First-principles data

HfZnSi (hafnium zinc silicide) (Pnma), (001) slab
functional: r2SCAN meta-GGA
surface energy: 1.65 J/m2

Rb2CaSiO4 (I-4), (101) surface
functional: r2SCAN meta-GGA
remark: may be polar
surface energy: 0.65 J/m2

SnAlInZnN4 (100) surface (Pc)
functional: r2SCAN meta-GGA
surface energy: 1.82 J/m2

Be4PoTe3 (110) surface (Pmn21)
functional: r2SCAN+rVV10
surface energy: 0.51 J/m2

Sr2YGa2S6F (P-421m), (111) surface
functional: r2SCAN+rVV10
remark: perhaps lowered by a distortion
surface energy: 0.56 J/m2

Ru4Tc4WTi4Sc3 (210) surface (Fm-3m)
functional: r2SCAN meta-GGA
surface energy: 2.60 J/m2

Sr3MgTa2O9 (P21/c), (110) surface
functional: r2SCAN meta-GGA
surface energy: 1.36 J/m2

CsCa3O (cesium calcium oxide) (P4/nmm), (103) slab
functional: r2SCAN meta-GGA
remark: perhaps lowered by a distortion
surface energy: 0.14 J/m2

Sc5AsS6 (-111) surface (P1)
functional: r2SCAN meta-GGA
surface energy: 0.66 J/m2

LiNiSn intermetallic (P63/mmc), (10-10) slab, treated as non-magnetic
functional: r2SCAN meta-GGA
surface energy: 0.90 J/m2

Hf2TaNbC4 (hafnium tantalum niobium carbide) (Imma), (110) slab
functional: r2SCAN meta-GGA
surface energy: 1.75 J/m2

Ta3W intermetallic (Immm), (001) slab
functional: r2SCAN meta-GGA
surface energy: 2.89 J/m2

Ta35WN18 (Cm), (110) surface
functional: r2SCAN meta-GGA
surface energy: 2.92 J/m2

TaWCoPb intermetallic (I4/mmm), (001) slab
functional: r2SCAN meta-GGA
surface energy: 0.10 J/m2

Nb2Ni5Cu intermetallic (P4/mmm), (100) slab, treated as non-magnetic
functional: r2SCAN meta-GGA
surface energy: 2.58 J/m2

Ta2NbW2Re4 (I4/mmm), (110) surface
functional: r2SCAN meta-GGA
surface energy: 3.16 J/m2

YSb3Se6 (10-2) surface (P21/m)
functional: r2SCAN+rVV10
surface energy: 0.28 J/m2

HfO2 (P42/nmc), (001) surface
functional: r2SCAN meta-GGA
surface energy: 1.42 J/m2

GaSn2Bi (I-42d), (100) surface
functional: r2SCAN+rVV10
surface energy: 0.65 J/m2

La6Cu5Sb8 (P2221), (211) surface
functional: r2SCAN meta-GGA
surface energy: 0.90 J/m2

Mg2CuZn3 (R-3m), (11-23) surface
functional: r2SCAN meta-GGA
surface energy: 1.18 J/m2

Sc2TaN2 (scandium tantalum nitride) (P4/nmm), (210) slab
functional: r2SCAN meta-GGA
surface energy: 1.89 J/m2

Hf2LuO4N (023) surface (Cmcm)
functional: r2SCAN meta-GGA
surface energy: 1.37 J/m2

LuCuS2 (lutetium copper sulfide) (Pnma), (100) slab
functional: r2SCAN meta-GGA
surface energy: 0.67 J/m2

Ba3SrGe2 (barium strontium germanide) (P21/m), (001) slab
functional: r2SCAN meta-GGA
surface energy: 0.48 J/m2

Fe3PtB (iron platinum boride) (Pm-3m), (211) slab
functional: r2SCAN meta-GGA
surface energy: 1.52 J/m2

Sr2As7I (P21/m), (111) surface
functional: r2SCAN meta-GGA
surface energy: 0.20 J/m2

Cu2O (C2/m), (100) surface
functional: r2SCAN+U+rVV10
surface energy: 1.00 J/m2

Zr19N20 (zirconium nitride) (R3m), (10-11) slab
functional: r2SCAN meta-GGA
surface energy: 1.96 J/m2

Cu2GeTe3 (031) surface (Imm2)
functional: r2SCAN meta-GGA
surface energy: 0.36 J/m2

Ca3NaSiS3 (010) surface (Pban)
functional: r2SCAN meta-GGA
surface energy: 0.45 J/m2

TiFe3Co8Ge4 (titanium iron cobalt germanide) (Pm-3m), (210) slab
functional: r2SCAN meta-GGA
surface energy: 2.32 J/m2